First-principles data

With PBEsol, we obtain for NbV3O10 in P1 an isotropic aggregate V_S of 1.732 km s⁻¹ and a Debye temperature Θ_D from the average sound velocity of 215.3 K. Calculations on MgMoCl6 in R-3 with r2SCAN yield an isotropic aggregate V_S of 2.664 km s⁻¹ and a Debye temperature Θ_D from the average sound velocity of 308.7 K. Calculations on Ir2RhCo2 in Cmcm with PET-OMat-S (machine-learned potential) yield an isotropic aggregate V_S of 3.105 km s⁻¹ and a Debye temperature Θ_D from the average sound velocity of 436.0 K. With PBEsol, we obtain for ZrTaSi2 in Pmc21 an isotropic aggregate V_S of 3.459 km s⁻¹ and a Debye temperature Θ_D from the average sound velocity of 454.1 K.